At the r2SCAN level, a small electron polaron in WO₃ (space group #113) (remark: The perfect crystal gains by a distortion that a defect or a carrier set off in another calculation, so it is probably unstable at 0 K, and these numbers are for the undistorted form; no self-trapped carrier was found) shows a polaron stabilization energy of 0.00 eV.
At the r2SCAN+rVV10 level, a self-localized hole in SbPO₄ (space group #11) shows a polaron stabilization energy of 0.42 eV, a level energy relative to the VBM (E − E_VBM) of 1.60 eV, an energy cost of the lattice distortion of 1.18 eV and a migration barrier of 0.15 eV.
At the r2SCAN+rVV10 level, a self-localized hole in MgHg₂S₃ (space group #44) (remark: no self-trapped carrier was found) shows a polaron stabilization energy of 0.00 eV.
According to r2SCAN+rVV10, a small electron polaron in GaAl₃Sb₄ (space group #215) (remark: no self-trapped carrier was found) has a polaron stabilization energy of 0.00 eV.
At the r2SCAN level, a small electron polaron in Ag₆W₃O₈(TeO₃)₄ (space group #15) shows a polaron stabilization energy of 0.75 eV, an E_c − E_t of 2.28 eV, an energy cost of the lattice distortion of 1.53 eV and a migration barrier of 0.30 eV.
According to r2SCAN, a small electron polaron in Si-I (remark: no self-trapped carrier was found) has a polaron stabilization energy of 0.00 eV.
At the r2SCAN level, a small electron polaron in Li₅TlO₄ (space group #137) shows a polaron stabilization energy of 0.03 eV, an E_c − E_t of 0.96 eV and an energy cost of the lattice distortion of 0.93 eV.
According to r2SCAN, a self-localized hole in Sr₂ZnO₃ (space group #62) has a polaron stabilization energy of 0.44 eV, a level energy relative to the VBM (E − E_VBM) of 1.25 eV and an energy cost of the lattice distortion of 0.81 eV.